Calculated properties

| Compound | Space group | Case | Theory | Remark | Result |
|---|---|---|---|---|---|
| GaRhSiO5 | Pnnm | - | r2SCAN meta-GGA | - | shear modulus 65 GPa; Young's modulus 173 GPa |
| rhombohedral Nb₂Mo₂Al | R3̄m | - | r2SCAN meta-GGA | - | mean energy of a set of vacancies 2.39 eV |
| rhombohedral Ca₂Y₂Se₅ | R3̄m | - | r2SCAN+rVV10 | - | magnetic moment 0.00 μB per atom |
| LiAsTeO6 | R3 | - | r2SCAN meta-GGA | - | volume 9.9 Å³ per atom |
| Ba16Sr16Mg15SiP32 | Cm | - | LAK | - | volume 29.3 Å³ per atom |
| rhombohedral Sc₈Hf₇WN₁₆ | R3̄m | (101̄4) facet | the study of adsorption in HSE06+D4 (starting from r2SCAN's structures) | - | adsorption energy of H by HSE06+D4 -0.67 eV; adsorption energy of N by HSE06+D4 -1.00 eV; adsorption energy of H less that of N by HSE06+D4 0.33 eV |
| beta-HfB₂O₅ | - | chlorine interstitial (Clᵢ) | the study of a defect (r2SCAN, against HSE06's band edges) | - | defect's formation energy in mid-gap, under the growth that favours it 7.51 eV; mid-gap cost of interstitial Cl from its element 6.31 eV |
| orthorhombic TaNbO₂NF₃ | Pnma | - | r2SCAN+rVV10 | - | density 5.11 g/cm³; energy above competing phases 57 meV/atom; cohesive energy 6.40 eV/atom |
| orthorhombic Bi₁₄Mg₃Ni₅As₂O₄₈ | Cmmm | - | r2SCAN+U | the magnetic order is undecided | magnetic moment 0.03 μB per atom |
| Ba3SbTe | P3m1 | no spin | r2SCAN+rVV10 | - | volume 53.7 Å³ per atom |
| orthorhombic NiPd₂ | C222₁ | - | r2SCAN meta-GGA | - | volume 13.8 Å³ per atom |
| Ag4Zn4Sn3O12 | R3m | - | r2SCAN meta-GGA | - | shear modulus 31 GPa; Young's modulus 86 GPa |
| triclinic ordered Hf₀.₅Ti₀.₅O₂ | P1̄ | hydrogen interstitial (Hᵢ) | derived from HSE06, and from the study of a defect (r2SCAN, against HSE06's band edges) | - | formation energy of H⁺ at hydrogen's donor level 1.80 eV |
| monoclinic Cd₃₁CmAsTe₂₄S₇ | Cm | - | r2SCAN+rVV10 | the magnetic order is undecided | largest atomic moment 6.71 μB; magnetisation 0.04 T; lead of parallel spins over the best other order 0.0 meV per magnetic atom |
| TlLa3O6 | R-3 | - | r2SCAN meta-GGA | - | density 6.81 g/cm³; energy above competing phases 35 meV/atom; cohesive energy 6.03 eV/atom |
| orthorhombic Co₂HfSi | Cmcm | - | r2SCAN meta-GGA | - | energy of the cheapest swap of two unlike atoms 3.14 eV |
| hexagonal Mo₂P₃ | P6̄m2 | - | r2SCAN meta-GGA | - | shear modulus 105 GPa; Young's modulus 263 GPa |
| KNa2NbS4 | P-421c | - | HSE06 hybrid DFT | - | computed band gap 2.93 eV |
| tetragonal Ta₃Hg | P4/nmm | - | r2SCAN meta-GGA | - | shear modulus 51 GPa; Young's modulus 137 GPa |
| cubic LiTaIrIn | F4̄3m | - | r2SCAN meta-GGA | - | magnetic moment 0.00 μB per atom |
| tetragonal KSr₂Nb₃Ru₈Sn₅ | P4/mmm | - | r2SCAN+rVV10 | - | shear modulus 29 GPa; Young's modulus 74 GPa |
| triclinic Mg₂HgSn₃I₁₂ | P1̄ | substitutional indium impurity at the tin site (InSn) | the study of a defect (r2SCAN+rVV10, against HSE06's band edges, with one trapped carrier's self-interaction removed) | - | dopant's formation energy in mid-gap 0.50 eV |
| orthorhombic GeOsS | P2₁2₁2₁ | - | HSE06 hybrid DFT | - | computed band gap 1.61 eV |
| monoclinic Sr₃Cu₃Mn₂O₄Se₃ | Pm | - | r2SCAN meta-GGA | - | magnetic moment 0.01 μB per atom |
| Sc6HfNb5O24 | P-1 | - | r2SCAN meta-GGA | - | density 5.08 g/cm³; energy above competing phases 45 meV/atom; cohesive energy 6.98 eV/atom |
| hexagonal ZrVZn₄ | P6₃mc | (112̄3) facet | r2SCAN meta-GGA | - | surface energy 1.82 J/m² |
| rhombohedral ordered Sc₀.₂Ga₀.₈N | R3m | - | r2SCAN meta-GGA | - | volume 11.6 Å³ per atom |
| orthorhombic Y₃Ni | Pnma | - | r2SCAN meta-GGA | - | shear modulus 20 GPa; Young's modulus 53 GPa |
| Tb4Zr2N5 | P-3m1 | (01-12) surface | r2SCAN meta-GGA | - | surface energy 1.45 J/m² |
| monoclinic Ga₅TiO₉F | C2/m | - | rev-vdW-DF2 | - | computed band gap 2.56 eV |
| monoclinic Sc₂WO₆ | P2/c | - | r2SCAN meta-GGA | - | magnetic moment 0.00 μB per atom |
| tetragonal Mg₈Be₈PbSn₁₅P₃₂ | P4̄ | - | r2SCANh | - | formation energy -0.32 eV per atom |